Computed values

According to PET-MAD-S 1.6 (machine-learned potential), Hg3Zn2S5 (R3m) has a bulk modulus of 61 GPa.

At the TM level, Ta2Pb (I4/mmm) (-3.6% biaxial strain in the (110) plane) shows a density of states within about 0.2 eV of the Fermi level of 0.391 states/eV per atom, a mean Fermi velocity of 5.135 10⁵ m/s, an energy relative to the unstrained cell of 61.44 meV/atom and a mean in-plane stress, positive in tension of -15.36 GPa.